Q: What does r²SCAN+SOC give for Hf3Te (space group I-4)?
A: The electronic DOS in a window of about ±0.4 eV centered on the Fermi energy is 0.609 states/eV per atom.

Q: What does vdW-DF3-opt2 give for Pb substituting for Al in BaPd2Al (space group R-3m) (1 in 8)?
A: The electronic DOS in a window of about ±0.4 eV centered on the Fermi energy is 0.491 states/eV per atom.

Task: estimate the DFT (r2SCAN) result for rocksalt CaTe (space group Fm-3m).
Answer: longitudinal acoustic velocity (polycrystalline average) 4.204 km/s, transverse sound velocity v_t of the polycrystalline aggregate 2.488 km/s and Debye characteristic temperature from elastic data 256.8 K

Q: What does SevenNet-l3i5 (machine-learned potential) give for ScZrTaO6 (space group P42nm)?
A: The Hill shear modulus is 87.62 GPa, the aggregate Young's modulus Y (VRH) is 228.9 GPa, the elastic stiffness constant C11 is 243.2 GPa, the elastic stiffness constant C12 is 171.6 GPa, the elastic stiffness constant C13 is 139.2 GPa and the elastic stiffness constant C33 is 413.7 GPa.

Task: estimate the DFT (PBEsol) result for AlAs3Ga3Sb (space group R3m).
Answer: lowest ω_opt(Γ) (< 0 if imaginary) 41.41 1/cm

Task: estimate the DFT (r2SCAN) result for the BCoMg (100) surface (space group P4/nmm) (10.5 Å thick film).
Answer: WF 4.2 eV

Task: estimate the hybrid DFT (HSE06) result for the I4SeTl2 (101) surface (space group I4/mmm) (5.9 Å thick film).
Answer: average distance from each atom to its closest neighbor 2.985 Å, separation of the film's two opposite outermost atomic planes 3.041 Å and shortest interatomic distance 2.802 Å

Q: What does PBEsol+DMFT give for FeIr6Mo (space group P4/mmm) (remark: not the ground state)?
A: The largest paramagnetic-state d-shell local moment at long times is 2.193 μB and the largest equal-time local magnetic moment of any d shell is 2.585 μB.

Q: What does hybrid DFT (HSE06) give for the RuTiV2 (110) surface (space group F-43m) (10.6 Å thick film) (remark: doubtful: it includes the strain energy of another functional's geometry)?
A: The E_surf is 2.6 J/m².

Q: What does HSE03 give for the Al4Co2CuRu (100) surface (space group I4/mmm) (5.9 Å thick film) (remark: doubtful)?
A: The WF is 4.9 eV.

Task: estimate the r²SCAN+SOC result for Ti2Bi (space group I4/mmm).
Answer: electronic DOS in a window of about ±0.2 eV centered on the Fermi energy 1.055 states/eV per atom

Task: estimate the r²SCAN+D3(BJ) result for a neutral Ga vacancy (next to 1 Ga and 3 Se) in Ga2SeS (space group R-3m) (32-atom cell).
Answer: average outward displacement of the defect's nearest neighbors -0.619 Å and maximum host-atom displacement Δr_max 1.171 Å